Simulation summary

Within DFT (PBEsol), a single Fe adatom on Ta(110) (remark: the same calculation in r2SCAN+rVV10 missed its lab check on barriers; functionals disagree on its spin) is found to have an adatom migration barrier for hopping in the most favourable direction of 0.551 eV. Nb on Hf's site next to S on O's site in monoclinic HfO2 (P21/c) (charge 0, spin 1/2, on the O site with 3 Hf at a mean 2.08 Å, about C1 symmetry, nucleus: Nb with 6 O at 2.09 to 2.23 Å and 1 S at 2.31 Å, part of the defect and with the most spin) was studied in HSE06 hybrid DFT (remark: transition-metal guests' couplings missed their lab check; the orbital term is left out, and may be large), where its anisotropic hyperfine constant b of ⁹³Nb (A∥ = a + 2b) equals -90.9 MHz. The Al-F pair (Al_Si–F_C) in 4H-SiC (4H polytype, charge +2, on the C site with 4 Si at 1.89 Å and the Si site with 4 C at 1.89 to 1.90 Å, atom: C with 3 Si at 1.85 to 1.88 Å and 1 Al at 1.93 Å, 1.9 Å from the defect) was studied in HSE06 ΔSCF on r2SCAN geometries (remark: such values missed their lab check), where its C 1s binding energy shift with respect to the corresponding site in the pristine bulk equals 0.22 eV and its C 1s XPS chemical shift vs. the mean of all carbon sites in the defect-free crystal equals 0.24 eV. Within r2SCAN+rVV10, the etch reaction GaF3(s) + pyridine(g) → GaF3(py)(g) (py = pyridine) of bulk GaF3 (R-3c) is found to have an overall reaction energy per removed atom of 1.06 eV. Disorder due to antisite defects in calcium silicide (CaSi2) (R-3m, no. 166) (degree of long-range order η = 0.75, 1 for perfect order, 0 for a random alloy) was studied in DFT (PBEsol) (remark: the lattice partly rebuilt itself on relaxing), where its N(E_F) equals 0.28 states/(eV atom) and its energy per atom relative to the perfect crystal equals 0.166 eV atom⁻¹. SiH3SiH2 adsorbed on Si-terminated Mo3Si(110) with 14.8 × 10¹⁴ atoms/cm² of predeposited Si (in-plane cell area 1.35 nm²) was studied in rev-vdW-DF2 (remark: this method missed its lab check on clean surfaces; an adsorbate has partly split; the layer has a lower arrangement that the search missed), where its adsorption energy penalty vs. the clean surface (positive = weaker binding) equals 1.25 eV. Within HSE06-D3(BJ)//r2SCAN+rVV10, the reaction Al(CH3)3(g) → Al(CH3)2* + CH3* (dissociative adsorption) at the two atoms of one dimer (bare As and bare As) on clean AlAs(001)-c(4×4)β (the dimer is the middle one of its block, 1.28 nm² cell) (remark: r2SCAN+rVV10 missed its lab check on barriers) is found to have an E_a (from the adsorbed state) of 1.38 eV, an E_TS relative to the separated reactants of 0.57 eV, a reverse barrier of 2.01 eV and an effective activation barrier E_eff (maximum height of any state above any preceding state) of 1.38 eV. ruthenium substituted on a Ti site at the CSL interface between C54-type TiSi2(001) and Si-terminated 3C-SiC(111) (solute coverage of one atom per 0.59 nm², surface unit cells matched 3:7, relative rotation 10.7°, 1.6% and 1% strain on SiC, a < b < c setting) was studied in RPBE (remark: not checked against measurements; an idealized interface, with no sites tried inside the SiC), where its minimum segregation energy over all sites, relative to a substitutional site in bulk TiSi2 (negative if bound) equals -0.80 eV.